Calculated properties

Formula & Space group & Method & Remark & Mixing enthalpy (reference states: Pd and Au, both in space group Fm3̄m) [meV per atom] \\
\hline
L10 PdAu & P4/mmm & DFT (PBEsol) & doubtful: it includes the strain energy of another functional's geometry & -81.04 \\